DFT results

Compound; Theory; Adsorption energy of CO by r2SCAN [eV]
(011) orthorhombic platinum monogermanide surface; r²SCAN; -0.682